Simulation summary

Si2H6 adsorbed on bare AlN(10-10), coverage 1.08 per nm², intact
functional: r2SCAN+rVV10
remark: at best metastable, as a reacted form is lower in r2SCAN+rVV10
vacuum-level change caused by the adsorbate: -0.62 eV

RuO4 adsorbed on Si(100)-(2×1), with one Cl on each dimer atom, coverage 0.85 per nm², intact
functional: r2SCAN+rVV10
remark: at best metastable, as a reacted form is lower in r2SCAN+rVV10; a bond of the surface opens
vacuum-level change caused by the adsorbate: 0.12 eV

Si2H6 on clean Ge(100)-p(2×2) with buckled dimers, molecular adsorbate, areal density 0.78 nm⁻²
functional: r2SCAN+rVV10
remark: at best metastable, as a reacted form is lower in r2SCAN+rVV10
vacuum-level change caused by the adsorbate: -0.34 eV

Si2H6 adsorbed on amorphous Al2O3 with 7.2 OH per nm², coverage 0.90 per nm², intact
functional: r2SCAN+rVV10
remark: one small patch, and a learned potential made the glass; the surface is metastable, as it has a lower form
vacuum-level change caused by the adsorbate: 0.04 eV

Si2H6 adsorbed on α-cristobalite SiO2(101) with 2.4 –OSi(CH3)3 and 2.4 –OH per nm², molecular adsorbate, areal density 0.61 nm⁻²
functional: r2SCAN+rVV10
remark: one of several forms of this termination
vacuum-level change caused by the adsorbate: 0.10 eV